First-principles data

Crystal  Symmetry  Functional  Bulk modulus (K) [GPa]  observed
Tl$_2$Mo$_9$S$_{11}$  No. 148  r²SCAN  45.5  -
Ba$_6$Bi$_2$PN  No. 14  r2SCAN+rVV10  33.3  -
Ba$_3$Sr$_2$Mg  No. 65  r²SCAN  10.3  -
Ba$_3$SrAs$_2$N  No. 71  r2SCAN+rVV10  35.8  -
Sc4Ti3O12  P1  r²SCAN  179  -
Rb2NaTmCl6  Fm-3m  r2SCAN+rVV10  25.5  -
pure-silica chabazite (SiO$_2$)  -  r²SCAN  63.5  SiO2 (amorphous): bulk modulus = 36.5 GPa (isothermal)
Cs2MgFe(CN)6  Fm-3m  r²SCAN  54.8  -